When Mn3La2BaO9 in P-3c1 is calculated with HSE06 hybrid DFT, the calculated VBM–CBM gap is 0.0 eV.